First-principles data

ordered Hg0.2Zn0.8Te (11-20) [R3m], 8.7 Å thick film by r2SCAN -> conduction band minimum below the vacuum level 3.62 eV